Crystal, Space group, Method, Calculated band gap [eV], measured
Zn2GeTe4, I-42m, HSE, 1.12, -
ZnCd3Se4, P-43m, DD-r2SCANH with spin-orbit coupling, 1.87, -
Nb2O5, Cmcm, HSE, 4.19, Nb2O5 (phase not stated): band gap = 3.4 eV (approximate)
SnSc2Te4, C2/m, HSE, 0.36, -
NaLuS2O8, I-4, HSE, 7.64, -
Mg8Cd16TeSe16S7, Pm, HSEsol, 2.23, -
stannite-type SnCdCu2Te4, -, HSE, 0.74, -
AlZnSbTe, R3m, DD-RSH-CAM with spin-orbit coupling, 2.05, -
In7Cu16SbO32, C2, r²SCAN, 0.26, -
BiCaO2Cl, P2_1/m, DD-r2SCANH with spin-orbit coupling, 5.45, -
Ga5Ba3KSe10Cl2, P1, HSE, 3.37, -
InScS3, C2/m, HSE, 0.90, -